DFT results

1. Bi$_2$MnS$_2$Te$_2$, atomically thin sheet: DFT-PBE net magnetic moment 0.71 μB per atom
2. AlO$_3$V in R32, #155: PBEsol+U (remark: doubtful: the cell isn't fully relaxed) net magnetic moment 0.40 μB per atom
3. Eu$_2$IrO$_6$Sr in Fm-3m, #225: DFT-PBEsol net magnetic moment 1.40 μB per atom
4. Fe3Co4Ni5 in Pmm2: DFT-PBEsol net magnetic moment 1.45 μB per atom
5. MgCo7O8 in P3m1, +0.75% uniaxial strain along [0001]: DFT-PBE (remark: not the ground state) net magnetic moment 1.31 μB per atom
6. Co$_7$Rh in C2/m, #12, uniaxial [001] strain of +2%: DFT-PBEsol net magnetic moment 1.54 μB per atom
7. PtFe2 in P-3m1: DFT-PBE net magnetic moment 1.98 μB per atom
8. Co$_7$Mo$_3$Nb$_2$W in R3m, #160: DFT (r2SCAN) net magnetic moment 0.87 μB per atom
9. Co$_4$Mn$_2$SbSi in R-3m, #166: LDA (VWN) net magnetic moment 1.23 μB per atom
10. Li3CrP2O8 in C2/m: DFT (r2SCAN) net magnetic moment 0.21 μB per atom
11. FeNi$_2$Pt in Pmmm, #47, with the lattice vectors of MnFeNi$_2$: DFT-PBEsol net magnetic moment 0.00 μB per atom
12. Fe$_4$SrZr in F-43m, #216, external pressure of 8 GPa: DFT-PBE (remark: doubtful) net magnetic moment 1.12 μB per atom